r²SCAN+rVV10 run on Ge1 O4 Pt1 (C2/m) finished: shear modulus = 58.7 GPa, Young's modulus = 144 GPa, Poisson ratio = 0.23, density = 8.21 g/cm³, hydrostatic bulk modulus = 44.5 GPa, universal anisotropy index = 12
r²SCAN + spin-orbit coupling run on monoclinic thallium indium sulfide finished: valence spin splitting = 0.00 meV, valence spin splitting coefficient α = 0.00 eV Å, conduction spin splitting = 0.00 meV, conduction spin splitting coefficient α = 0.00 eV Å
DFT (r2SCAN) run on Ag1 Ca2 Pt2 (C2/c) finished: absorption of a small sphere in water (400 to 700 nm) = 19 μm²/μm³, absorption of a small sphere in water (700 to 1350 nm) = 8.4 μm²/μm³
DFT (r2SCAN) run on As4 Ir2 Sr3 (C2/m) finished: elastic constant (C11) = 64.8 GPa, elastic constant (C12) = 44.9 GPa, elastic constant (C13) = 32.2 GPa, elastic constant (C22) = 140 GPa, elastic constant (C23) = 12.7 GPa, elastic constant (C33) = 97.8 GPa